Simulation summary

r2SCAN meta-GGA gives hexagonal ZnRe₂N₄ (P6₃/mmc) a shear modulus of 95 GPa and a Young's modulus of 250 GPa.
r2SCAN meta-GGA gives CoHfN2 (P3m1) a shear modulus of 89 GPa and a Young's modulus of 232 GPa.